* diffusion of the N vacancy along the Σ11 (113)[1-10] symmetric tilt grain boundary in rock-salt TiN: RPBE (remark: not checked against measurements) energy of the defect at the boundary minus that of the same defect in bulk TiN 0.24 eV